Simulation summary

compound  case  functional  remark  result
interstitial B at the coincidence interface of Al-terminated θ-CuAl2(001) with TiN(001)  0.72 nm² of interface per solute atom, surface cell ratio 1:4, relative rotation 0°, residual TiN strain 0.3% / 0.3%  r2SCAN  not checked against measurements; an idealized interface, with no sites tried inside the TiN  bulk-to-free-surface segregation energy of an interstitial solute, bulk CuAl2 to TiN fracture surface (negative ⇒ segregation favoured) 0.47 eV
interstitial C at the coincidence interface of Al-terminated θ-CuAl2(001) with Ti(0001)  one solute atom per 1.08 nm², matched at 3:15 surface cells, rotated by 15°, Ti strained by 0.1% and -3.6%  r2SCAN  not checked against measurements; an idealized interface, with no sites tried inside the Ti; the partner has distorted; the host has moments that may be an artifact; the interface was relaxed in a higher electronic state; the conductor would break within itself first  interstitial-solute segregation energy to the CuAl2 fracture surface from bulk CuAl2 (negative for favorable segregation) -0.09 eV
interstitial B at the metastable form of the coincidence interface of Al-terminated θ-CuAl2(001) with Ta-terminated WC-type TaN(0001)  1.08 nm² of interface per solute atom, surface cell ratio 3:15, relative rotation 15°, residual TaN strain 0.1% / -3.7%  r2SCAN  not checked against measurements; an idealized interface, with no sites tried inside the TaN; the clean interface may be only metastable; the fracture surfaces are metastable; the host has moments that may be an artifact; the conductor would break within itself first  bulk-to-free-surface segregation energy of an interstitial solute, bulk CuAl2 to TaN fracture surface (negative ⇒ segregation favoured) -0.96 eV
interstitial N at the coincidence interface of Al-terminated θ-CuAl2(001) with O-terminated α-quartz SiO2(0001)  1.08 nm² of interface per solute atom, surface cell ratio 3:5, relative rotation 15°, residual SiO2 strain 3.5% / -0.4%  r2SCAN  not checked against measurements; an idealized interface, with no sites tried inside the SiO2; the partner has distorted; the conductor would break within itself first; the fracture surfaces are metastable; the bare oxygen-rich face may have a lower form  interstitial-solute segregation energy to the CuAl2 fracture surface from bulk CuAl2 (negative for favorable segregation) -0.14 eV
interstitial O at the coincidence interface of Al-terminated θ-CuAl2(001) with two sheets of graphene  solute coverage of one atom per 1.08 nm², surface unit cells matched 3:20, relative rotation 15°, 3.5% and -0.4% strain on graphene  r2SCAN+rVV10  not checked against measurements; an idealized interface, with no sites tried inside the graphene  free-surface segregation energy from an interstitial site in bulk CuAl2 (negative if bound) (solute on the graphene fracture surface) 4.86 eV